* a 2-atom Fe cluster on monolayer 1T-HfS2, lowest form found, unreacted with the surface: GGA-PBEsol (remark: the same calculation in r2SCAN+rVV10 missed its lab check; rests on an intact structure that is metastable against reacting with the surface) binding energy per atom against isolated adatoms (positive if bound) -0.49 eV, energy to detach one atom as an isolated adatom -0.97 eV, energy per atom relative to the bulk metal 1.47 eV, binding energy per atom against free atoms (positive if bound) 4.19 eV